Computed values

Compound & System & Functional & Remark & Total electron-impact ionization cross section at 50 eV [Å²] & Total electron-impact ionization cross section at 70 eV [Å²] & Total electron-impact ionization cross section at 100 eV [Å²] & Total electron-impact ionization cross section at 200 eV [Å²] & Total electron-impact ionization cross section at 500 eV [Å²] & Total electron-impact ionization cross section at 1000 eV [Å²] \\
\hline
gaseous In(NH2)2 & name: diamidoindium & binary-encounter-Bethe (BEB) theory on Hartree-Fock orbitals with an ωB97M-V threshold & not checked against measurements & 8.78 & 9.36 & 9.22 & 7.58 & 4.65 & 2.88 \\
gaseous Pt(MeCp) & name: (methylcyclopentadienyl)platinum & binary-encounter-Bethe (BEB) theory on Hartree-Fock orbitals with an ωB97M-V threshold & not checked against measurements; Hartree-Fock's electronic state may differ from DFT's & 20.0 & 20.9 & 20.3 & 16.2 & 9.51 & 5.78 \\
gaseous SiMe(NMe2)2 & name: bis(dimethylamido)(methyl)silicon & binary-encounter-Bethe (BEB) theory on Hartree-Fock orbitals with an ωB97M-V threshold & not checked against measurements & 20.5 & 21.6 & 21.0 & 16.6 & 9.66 & 5.83 \\
gaseous HfBr(NMe2)2 & name: bromobis(dimethylamido)hafnium & binary-encounter-Bethe (BEB) theory on Hartree-Fock orbitals with an ωB97M-V threshold & not checked against measurements; Hartree-Fock's electronic state may differ from DFT's & 22.7 & 23.8 & 22.9 & 18.0 & 10.5 & 6.33 \\